Simulation summary

[DD-r2SCANH with spin-orbit coupling] ilmenite-type TiSnO₃: energy by which the lowest direct gap exceeds the band gap with the DD-r2SCANH functional = 0.40 eV
[DD-r2SCANH with spin-orbit coupling] demicheleite-(Cl) (bismuth sulfochloride): energy by which the lowest direct gap exceeds the band gap with the DD-r2SCANH functional = 0.09 eV